r2SCAN meta-GGA run on Ca4H3F5 in No. 215 finished: E_f = -2.90 eV/atom
OFR2 run on NbMo2 in Fd-3m finished: calculated energy gap = 0.00 eV
DFT-LDA run on Al2B2SbAs3 in Cm (remark: doubtful: it includes the strain energy of another functional's geometry) finished: E_f = 0.09 eV/atom
HISS run on Hf2ZrCN in No. 160 finished: density of states N(E) averaged over approximately EF ± 0.2 eV = 0.427 states/eV per atom
DFT-LDA run on LaInTe2 in No. 160, -2% [11-20] uniaxial strain finished: V/N = 34.5 Å³ per atom
r2SCAN meta-GGA run on BaPtInSn2 in No. 44 finished: electron-phonon coupling strength λ = 0.501, electronic mean free path at room temperature = 7.153 nm
PET-OMat-S (machine-learned potential) run on TiO3 in No. 166 (remark: doubtful: it relaxed to a cell whose proportions differ from the given one's by over 8%) finished: V/N = 14.6 Å³ per atom
r2SCAN meta-GGA run on Rb2PdAsP in No. 11 (remark: doubtful) finished: static dielectric constant = 11.0